First-principles data

DFT (PBEsol) predicts that the band of the symmetric W-F stretch of F bonded to W (one mode per cell) at the reacting site after the step WF6 → WF5* + F* on Ru(0001) + 1/4 ML O (hcp hollows, 2×2) (1.0 nm² cell) (remark: the product may have lower forms) has an average bond length for the stretching mode of 1.837 angstrom.

PBEsol ΔSCF on r2SCAN+rVV10 geometries predicts that an O atom (in CH3O; bonded to C, and to Ga of the surface; accepting an H bond from O) of the adsorbed product of the step OH* + MeOH → OMe* + H2O on hydroxylated β-Ga2O3(010) surface with 5.8 terminal and 5.8 bridging OH groups per nm² (coverage 0.73 per nm²) (remark: its lab check passed, but had no case like this; the product may have lower forms) has an O 1s binding energy (referenced to the vacuum level of the adsorbate-free surface, calibrated to one measured line) of 536.29 eV and an O 1s relative binding energy (substrate line set to zero) of 0.52 eV.

DFT (r2SCAN) predicts that O solute diffusion along the fcc-Ir Σ7 (321)/[-111] symmetric tilt GB (remark: this method missed its lab check) has an energy difference between substitutional O and the most stable state of O there of 0.00 eV and an interstitial oxygen energy relative to the most stable oxygen state there of 0.20 eV.

DD-PBE0 on HSE06 geometries gives B on Si's site next to Cl on C's site in 4H-SiC (space group P63mc) (4H polytype, charge -1, spin 1/2, on the hexagonal site of C and the quasi-cubic site of Si, about C1 symmetry, nucleus: Si with 4 C at 1.88 to 1.89 Å, 2.68 Å from the atom with the most spin) an integrated spin magnetization in the atom's Voronoi volume of 0.058 electrons.

HSE06 on r2SCAN geometries gives a Ga atom (neighbours O at 1.80, 1.91, 1.98, 2.03 and 2.09 Å; nearest metal Ga at 2.99 Å; 2.48 Å from the defect) at interstitial H (charge +1; as a hydroxyl; nearest metals Zn at 2.5 Å, Ga at 2.5 Å, Zn at 2.5 Å, Zn at 2.6 Å and Ga at 2.8 Å) in Ga-Zn-O in the amorphous phase (Ga:Zn at. ratio 1:1) (remark: such values missed their lab check; a learned potential made the glass; includes a lasting rearrangement of the glass) a ⁷¹Ga NMR quadrupolar coupling parameter C_Q of -13.3 MHz and a quadrupolar asymmetry of 0.82.

r2SCAN with HSE06 band edges predicts that Au at the Zr position in zircon (ZrSiO4) (with the pure elements as reservoirs) (remark: not checked against measurements) has an energy of defect formation with the Fermi level at the gap centre of 13.24 eV and a defect charge state q (EF at midgap) of -2 e.

hybrid DFT (HSE06) gives Ca at the Ga position adjacent to In at the Ga position in hexagonal GaN (charge 0, spin 1/2, about C1 symmetry, nucleus: Ga with 4 N at 1.93 to 1.95 Å, 4.66 Å from the atom with the most spin) (remark: the isotropic part lacks core polarization) an A_iso(⁶⁹Ga) of -8.42 MHz and a Ga-69 dipolar hyperfine constant A_dip (A∥ = A_iso + 2A_dip) of 3.13 MHz.

DFT (r2SCAN) predicts that the Si vacancy on Si-terminated ThSi2-type LaSi2(101) (ideal cut) (remark: not checked against measurements; its lowest form is 2 × Si vacancy plus Si adatom; a lower form of the defect may exist; may not be converged with the cell's size; uses lower magnetic states in which it wasn't relaxed; another, rearranged cut of this plane is lower; this ideal face wouldn't be stable in equilibrium) has a Vineyard hopping prefactor ν, [010] direction of 10 THz and an absolute value of the imaginary vibrational frequency at the transition state, along [010] of 1.8 THz.

RPBE//rev-vdW-DF2 predicts that the reaction Ru(chd)(CO)3* → Ru(chd)(CO)2* + CO* on Al-terminated RuAl(100) precovered with 6.2 CH3 per nm² (1.61 nm² cell, chd: 1,3-cyclohexadiene) has a transition-state energy referenced to the vapour-phase reactant of 4.37 eV and a ΔETS relative to the clean surface (gas-phase reference for both) of 3.45 eV.

hybrid DFT (HSE06) predicts that N at the O position adjacent to Zn at the Al position in α-Al2O3 (space group R-3c) (in its lowest form at each charge) (remark: the pair may not be bound; the supercell may bias an open shell's anisotropy; its two charges lie on unlike sites or axes; not checked against measurements) has a (-1/-2) charge transition level above the VBM at -1.5% hydrostatic volume change of 3.829 eV, a (-1/-2) charge transition level above the VBM at +1.5% hydrostatic volume change of 3.714 eV, a thermodynamic transition level ε(-1/-2) relative to the valence band maximum under -2% biaxial strain in the (001) plane of 3.841 eV, a thermodynamic transition level ε(-1/-2) relative to the valence band maximum under +2% biaxial strain in the (001) plane of 3.501 eV, a (-1/-2) charge transition level above the VBM at -1% strain under uniaxial stress along [100], most favorable defect orientation of 3.775 eV and a (-1/-2) charge transition level above the VBM at +1% strain under uniaxial stress along [100], most favorable defect orientation of 3.715 eV.

DFT (r2SCAN) gives the Ti_Al-N_i pair in Al2Cu (space group I4/mcm) (θ phase structure, 96-site supercell, 3.74 Å apart, sharing 1 host neighbour, N beside 4 Al) a minimum N-Al distance of 1.88 angstrom.

DFT (PBEsol) predicts that the open step (edge ∥ [11-2]) on the (111) surface (Ti termination) of TiN (space group Fm-3m) (unreconstructed, one layer high, from the vicinal (375) surface with terraces 7.4 Å wide, second lowest-energy edge termination in PBEsol at midway chemical potentials, whose least coordinated atom is Ti with 2 neighbours, stoichiometric, for the Ti atom with 2 neighbours within 2.53 Å) has an outward relaxation perpendicular to the vicinal surface relative to the bulk-terminated position of -0.19 angstrom, an average bond length change relative to bulk of -7.2 % and an εd − EF (occupied states only) of -2.15 eV.

ωB97M-V//ωB97X-D3(BJ) predicts that the gas-phase ligand exchange Hf(N(CH3)2)3Cp + AlCl3 → Hf(N(CH3)2)3Cl + AlCpCl2 (remark: not checked against measurements; the saddle lies below the separated products) has an enthalpic barrier at 298 K from infinitely separated reactants along the singlet reaction path of -68.9 kJ/mol.

r2SCAN ΔSCF on r2SCAN+rVV10 geometries predicts that a surface Si atom (bonded to O, Si and Ge, and to O of the adsorbate; 1.3 Å below the adsorbate-free surface's top heavy atom) beside reacted N2O (split into N2 (with no bond to the surface) and O (on Si)) on Si0.5Ge0.5(100), with OH on each dimer's Si and H on its Ge, on alternate sides of the row (coverage 0.82 per nm²) (remark: one random arrangement of the alloy; other products may be lower) has a Si 2p3/2 binding energy (referenced to the vacuum level of the adsorbate-free surface, calibrated to one measured line) of 105.27 eV, a Si 2p3/2 relative binding energy (substrate line set to zero) of 1.64 eV, an initial-state component of the Si 2p3/2 binding energy shift with respect to the substrate line of 0.79 eV and a final-state (screening) contribution to the Si 2p3/2 binding energy shift from the substrate line of 0.85 eV.

RPBE//r2SCAN+rVV10 predicts that the reaction La(tfac)* + Cl* + Htfac(g) → La(tfac)2* + HCl(g) (tfac = trifluoroacetylacetonate) at a top La atom (originally bonded to 8 Cl) on (10-10) LaCl3 (1.96 nm² cell) (remark: not checked against measurements) has a ΔE_rxn for the ligand-uptake step of 0.80 eV.

r2SCAN+rVV10 gives an O vacancy near the interface of amorphous HfO2 on amorphous SiO2 (model 2) (1.0 Å into the amorphous HfO2 from interface 1, total charge 0, reaction: the O vacancy + H2 → 2 H on its cations) (remark: one path at one site in one model; the H2 is bound to the site; the start is hardly a minimum; not checked against measurements) an ETS − EIS of 0.03 eV and a reaction energy of -1.28 eV.

r2SCAN-D4/SMD//B3LYP-D4 with 12 explicit outer waters predicts that the loss of H⁺ from [Ca(C6H5O2)(H2O)5]⁺ with uptake of H2O, giving neutral [Ca(C6H4O2)(H2O)6] in aqueous solution (ligand, in any protonation state: catecholate) (remark: the same calculation in ωB97M-V/SMD missed its lab check; the method's mean absolute error on like measurements is 2.6 log units) has a −log₁₀ Ka (T = 25 °C) of 7.4.

HSE06 on r2SCAN geometries gives the 24 In atoms in amorphous In-Ga-Zn-O (In:Ga:Zn = 2:1:3) (defect-free, quenched sample 4) (remark: such values missed their lab check, which had only other elements; a learned potential made the glass) a mean absolute ¹¹⁵In quadrupolar coupling constant C_Q over all sites of 218 MHz, a mean absolute ¹¹⁵In quadrupolar coupling constant C_Q over the 11 sites coordinated by 5 O atoms of 229 MHz and a mean absolute ¹¹⁵In quadrupolar coupling constant C_Q over the 13 sites coordinated by 6 O atoms of 208 MHz.

hybrid DFT (HSE06) predicts that Ag on Hf's site in HfZrO4 (space group Pc) (polar orthorhombic phase, Hf and Zr in alternate (001) planes, charge 0, spin 1/2, about C1 symmetry, nucleus: Hf with 7 O at 2.09 to 2.25 Å, 3.79 Å from the atom with the most spin) (remark: hardly checked against measurements for such a metal; the isotropic part lacks core polarization) has an isotropic component of the ¹⁷⁷Hf hyperfine tensor of -8.28 MHz and a ¹⁷⁷Hf dipolar HFC A_dip (A∥ = A_iso + 2A_dip) of 0.86 MHz.

HSE06 ΔSCF on r2SCAN+rVV10 geometries gives an F atom (in F4Mo; bonded to Mo; accepting an H bond from O; one of 2 alike) of the adsorbed product of the step O-H* + O-MoF5* → (O)2MoF4* + HF (earlier: MoF6 binds at O-H and loses F as HF) on am-InGaZnO4 with a surface OH concentration of 6.9 per nm² (coverage 0.86 per nm²) (remark: its lab check passed, but had no case like this; one small patch, and a learned potential made the glass; the surface is metastable, as it has a lower form; the product may have lower forms; less sure, as electrons probably drifted into a level that the hole pulls down) a F 1s binding energy (referenced to the vacuum level of the adsorbate-free surface, calibrated to one measured line) of 689.41 eV.

r2SCAN+rVV10 predicts that a C atom (in CH5OSi; bonded to 3 H and Si) of the adsorbed product of the step O-SiHMe(OEt)* + H2O → O-SiHMe(OH)* + EtOH (earlier: SiHMe(OEt)2 binds at O-H and loses OEt as EtOH) on amorphous SiO2 with 4.1 OH per nm² (coverage 0.69 per nm²) (remark: one small patch, and a learned potential made the glass; the surface is metastable, as it has a lower form; the product may have lower forms) has a bond length d(C-H) of 1.09 angstrom, a bond length d(C-Si) of 1.83 angstrom and a vertical distance above the highest heavy atom of the adsorbate-free surface of 1.9 angstrom.

hybrid DFT (HSE06) predicts that C at the O position adjacent to Si at the Zr position in baddeleyite (ZrO2) (charge +1, spin 1/2, on the O site with 4 Zr at a mean 2.21 Å, about C1 symmetry) (remark: this charge is never the stable one) has a total carbon spin population of 0.73 electrons, a total oxygen spin population of 0.21 electrons, a total silicon spin population of 0.03 electrons and a total zirconium spin population of 0.04 electrons.

HISS + one-dimensional multiphonon theory with HSE06 coupling predicts that Ti at the Al position adjacent to the H interstitial in wurtzite AlN (space group P63mc) (net spin 0 μB at charge +2 and 1 μB at charge +1, in a metastable form at charge +2) (remark: one charge is never the lowest (negative U); the pair isn't bound at some charges; such values missed their lab check badly, and real capture can be far faster) has a σp(T = 300 K) for direct multiphonon capture of a hole at a defect of charge +1 of 1e-23 cm².

DFT (r2SCAN) predicts that an O atom (bonded to 2 In and 2 Zn; 3.52 Å from the defect) at an O vacancy with one H 2.6 Å away (charge -1; as H on metal; the missing O was bonded to 2 In and 2 Zn; the metals nearest to the vacant site are Zn at 1.6 Å, In at 1.9 Å, In at 2.1 Å, Zn at 2.5 Å and Zn at 3.5 Å) in amorphous In-Ga-Zn-O (In:Ga:Zn = 2:1:1) (remark: such values missed their lab check; a learned potential made the glass; metals trap two of the electrons, and in HSE06 such forms are almost never as stable as charge +1) has a ¹⁷O quadrupole coupling constant (C_Q) of -2.67 MHz and a quadrupolar asymmetry of 0.42.

rev-vdW-DF2//r2SCAN+rVV10 gives the etch step (*Si)2(*SiBr)SiBr + H2O(g) → (*Si)2(*SiBr)Si(OH) + HBr(g) (H2O replacing Br) on Si(100)-2×1 with the dangling bond of every dimer atom saturated by one Br (1.18 nm² cell) (remark: r2SCAN+rVV10 missed its lab check on barriers; a higher saddle may lie on the way; the saddle covers only a later part of the step; the saddle may be that of another motion) an activation barrier relative to the adsorbed reactants of 0.80 eV, a transition-state energy minus the sum of the isolated reactant energies of 0.53 eV and an effective barrier (largest energy rise from an earlier to a later state along the pathway, including desorption) of 0.80 eV.

DFT (r2SCAN) gives an In atom (neighbours O at 2.08, 2.13, 2.17, 2.19, 2.42 and 2.44 Å; nearest metal In at 3.27 Å; 2.18 Å from the defect) at an O vacancy (charge +2; the missing O was bonded to 4 In; nearest metals In at 2.1 Å, In at 2.2 Å, In at 2.4 Å, In at 2.6 Å and In at 3.5 Å) in In-Ga-O in the amorphous phase (In:Ga at. ratio 3:1) (remark: such values missed their lab check, which had only other elements; a learned potential made the glass; the structure isn't a minimum in HSE06) an indium-115 quadrupolar coupling C_Q of 296 MHz and a quadrupolar asymmetry of 0.44.

DFT (r2SCAN) gives a Ga atom (bonded to 4 O; to 5 O without the defect; 2.24 Å from the defect) at an O vacancy holding one H (charge +1; as H on metal; the missing O was bonded to 3 Ga; nearest metals Ga at 2.0 Å, Ga at 2.1 Å, Ga at 2.2 Å, In at 3.5 Å and In at 3.7 Å) in In-Ga-O in the amorphous phase (In:Ga at. ratio 1:5) (remark: such values missed their lab check; a learned potential made the glass; the sign means little, as η is near 1) a ⁷¹Ga NMR quadrupolar coupling parameter C_Q of 19.5 MHz and a quadrupolar asymmetry of 0.96.

HSE06 ΔSCF on r2SCAN+rVV10 geometries predicts that an N atom (bonded to 2 C and Zr; one of 2 alike) of intact adsorbed Zr(NMe2)4 on HfO2(-111) (monoclinic, fluorinated, F coverage 18.3 nm⁻²) (coverage 0.76 per nm²) (remark: not checked against measurements; the surface is metastable, as it has a lower form; a bond of the surface opens) has a N 1s binding energy shift with respect to N bound to 2 C and one Zr in gas-phase TDMAZr of 1.61 eV.

HISS predicts that H interstitial in the interfacial region of amorphous SiO2 on the (-201) surface of β-Ga2O3 (0.1 Å into the β-Ga2O3 from interface 2, bonded to 1 O at charge +1, bonded to 1 Ga at charge -1) (remark: one site in one model; one charge is only metastable; the H stays a proton, with its electrons on the stack's own atoms; the same calculation in HSE06 missed its lab check) has a charge transition level (CTL) +1/0 with the β-Ga2O3 VBM set to zero of 6.19 eV.

DFT (r2SCAN) predicts that substitutional C adjacent to substitutional S in α-Ge (at the measured lattice, charge 0, C3v symmetry, atom: the defect's C, with 3 Ge as neighbours) has an Einstein wavenumber ν̃_E in the stiffest direction with the remaining atoms held fixed of 656 cm⁻¹, a ν̃_E (intermediate-stiffness axis, all other atoms fixed) of 656 cm⁻¹ and an Einstein wavenumber along the softest principal axis (all other atoms fixed) of 252 cm⁻¹.

r2SCAN molecular dynamics predicts that the gallium recoil atom in GaInAs2 (CuAu-ordered zinc blende structure, bonded to 4 As, 144-atom cell at 0 K, kicked along [0.32 -1 -0.62], 23° from pointing at a bonded neighbour, on a line that passes 1.0 Å from the As atom 2.3 Å ahead) has a highest kinetic energy reached by any atom except the primary knock-on atom after a recoil of 6.91 eV of 3.2 eV, a highest kinetic energy reached by any atom except the primary knock-on atom after a recoil of 8.29 eV of 3.9 eV, a highest kinetic energy reached by any atom except the primary knock-on atom after a recoil of 9.95 eV of 4.6 eV, a highest kinetic energy reached by any atom except the primary knock-on atom after a recoil of 11.9 eV of 5.6 eV, a highest kinetic energy reached by any atom except the primary knock-on atom after a recoil of 14.3 eV of 6.6 eV and a highest kinetic energy reached by any atom except the primary knock-on atom after a recoil of 17.2 eV of 7.9 eV.

B3LYP-D4/C-PCM gives the first transition state in the aqueous oxidation of the Si-Si bond of SiF3-Si(SiH3)2GeH3 (a cluster model of SiGe) by peracetic acid (3 further explicit waters, etchant at 1 mol/L, multistep oxidation; at this point: Si-O forms and H transfer) a Si–Si distance to the leaving group of 2.332 angstrom, an imaginary-mode frequency νi (magnitude) of 389 cm⁻¹, a Si···O distance for the bond being formed of 2.110 angstrom and a forming bond–leaving group bond angle of 89 deg.